Calculated properties

Formula & Space group & Theory & Lowest zone-center optical phonon frequency (negative if imaginary) [1/cm] \\
\hline
AuGa4AlSb6 & P3m1 & DFT (PBEsol) & 21.94 \\